First-principles data

the cleavage of the Sc–O bond by H$_{2}$O$_{2}$ (O–O bond retained) in water for the ScF$_{2}$(H$_{2}$O)-OSc(OH)$_{2}$(H$_{2}$O) cluster model of Sc$_{2}$O$_{3}$ (3 further explicit waters, etchant at 1 mol/L, a path on which the metal first binds the new group) was studied in r2SCAN-D4/SMD//B3LYP-D4 (remark: this method missed its lab check; in ωB97M-V/SMD it lies below a neighboring minimum, so is no barrier from that side; includes the metal's uptake of water; the metal may hold too few waters; forms with a further bridge, which can be much lower, were left out), where its Gibbs free energy of the second transition state (H transfer) relative to the separated reactants at 25 °C equals -95.5 kJ mol⁻¹ and its Gibbs free energy change at 25 °C from the isolated reactants to the third transition state (transfer of hydrogen) equals -109.8 kJ mol⁻¹.
Within PBE0-D3(BJ)/SMD//B3LYP-D4, the aqueous cleavage of the Si-N bond of Si(NHSiH3)2(NH2)-NH2 (a cluster model of silicon nitride) by OH⁻ with N(CH3)4⁺ (3 further explicit waters, etchant at 1 mol/L, its parts already together, associative path) (remark: this method missed its lab check; in ωB97M-V/SMD it lies below a neighboring minimum, so is no barrier from that side) is found to have a Gibbs free energy of the second transition state (H transfer) relative to the separated reactants at 25 °C of 22.1 kJ mol⁻¹.
the Si-Cl cleavage reaction between the HF$_{2}$⁻ anion and halogen-etched silicon in aqueous media (cluster model: SiH(SiH$_{3}$)$_{2}$-Cl) (3 further explicit waters, etchant at 1 mol/L, associative path) was studied in ωB97M-V/SMD//B3LYP-D4 (remark: this method missed its lab check; no saddle was found, so a constrained structure stands in for it), where its ΔG of TS2 vs. separated reactants (Si–Cl cleavage, 25 °C) equals -8.6 kJ mol⁻¹.
HF$_{2}$⁻-mediated Si–O bond scission in the SiGe model cluster Si(GeH$_{3}$)$_{3}$-OH in water (3 further explicit waters, etchant at 1 mol/L, associative path) was studied in PBE0-D3(BJ)/SMD//B3LYP-D4 (remark: this method missed its lab check; in ωB97M-V/SMD it lies below a neighboring minimum, so is no barrier from that side), where its Gibbs free energy of TS2 (Si–O bond cleavage with H transfer) relative to the separated reactants at 25 °C equals 44.8 kJ mol⁻¹.
the aqueous cleavage of the Ge-Ge bond of GeH(GeH3)(OH)-GeH3 (a cluster model of germanium) by OH⁻ with N(CH3)4⁺ (3 further explicit waters, etchant at 1 mol/L, its parts already together, associative path) was studied in LC-ωPBE-D3(BJ)/SMD//B3LYP-D4 (remark: this method missed its lab check; the vibrations don't confirm a saddle), where its Gibbs free energy ΔG at 25 °C of the second transition state, in which the Ge–Ge bond breaks, referenced to infinitely separated reactants equals 74.7 kJ mol⁻¹.
Within LC-ωPBE-D3(BJ)/SMD//B3LYP-D4, the Si-N cleavage reaction in the SiN_x wet etch by aqueous H$_{3}$PO$_{4}$ (model cluster Si(OH)$_{3}$-NHSi(NH$_{2}$)$_{3}$) (3 further explicit waters, etchant at 1 mol/L, associative path) (remark: this method missed its lab check; in ωB97M-V/SMD it lies below a neighboring minimum, so is no barrier from that side) is found to have a ΔG of TS2 vs. separated reactants (Si–N cleavage, 25 °C) of -8.2 kJ mol⁻¹.
Within PBE0-D3(BJ)/SMD//B3LYP-D4, H$_{2}$F$_{3}$⁻-mediated Si–N bond scission in the SiCN model cluster Si(CH$_{2}$SiH$_{3}$)(OH)$_{2}$-NHSiH$_{3}$ in water (3 further explicit waters, etchant at 1 mol/L, associative path) (remark: this method missed its lab check; in ωB97M-V/SMD it lies below a neighboring minimum, so is no barrier from that side) is found to have a ΔG of TS2 vs. separated reactants (Si–N cleavage, 25 °C) of 7.8 kJ mol⁻¹.
the oxidative attack of aqueous H$_{2}$O$_{2}$, accompanied by the F⁻ ion, on the Ge–Si bond of the SiGe model cluster Ge(SiH$_{3}$)$_{2}$(OH)-SiH$_{3}$ (3 further explicit waters, etchant at 1 mol/L, its parts already together, multistep oxidation) was studied in ωB97M-V/SMD//B3LYP-D4 (remark: this method missed its lab check; no saddle was found, so a constrained structure stands in for it), where its ΔG of TS2 vs. separated reactants (Ge–Si cleavage, 25 °C) equals 28.7 kJ mol⁻¹ and its ΔG(25 °C) for separated reactants → TS3 (H transfer accompanying Si–O formation) equals 26.4 kJ mol⁻¹.